formula	case	method	remark	electron affinity χ [eV]
Bi2SeTe2	nanosheet	SCAN	doubtful	4.91
Al2TeSe	nanosheet	LDA	-	3.86
SnS2	nanosheet, +1.5% in-plane biaxial strain	HSE06@PBE	-	4.97
TiS2	nanosheet, cell parameters taken from TiSe2	GGA-PBE	-	5.69
PtSSe	nanosheet, +1.6% in-plane biaxial strain	GGA-PBEsol	doubtful	4.21
Bi2Se2Te	nanosheet	GGA-PBEsol	-	4.93
NiPS3	nanosheet	GGA-PBE	not the ground state	5.24
GeSe	nanosheet, +3% uniaxial strain along the shortest lattice vector	revTPSS	doubtful: the k-points may have missed a band edge, or a crossing of bands	3.48
BiOI	sheet, +2% uniaxial strain along a shortest lattice vector	PBE0@PBE	-	4.12
InBiPF	nanosheet	GGA-PBEsol	doubtful	4.86
GeP	sheet	HSE06	-	3.57
As	nanosheet	MS2	-	3.78
BiSbI6	nanosheet, +2% uniaxial strain along the shortest lattice vector	LDA	-	3.94
GeSb2Te4	nanosheet	HSEsol	doubtful	4.71
Zr2Se3S	sheet	GGA-PBE	-	5.20
HfNBr	nanosheet, +3% in-plane biaxial strain	revTPSS	-	4.49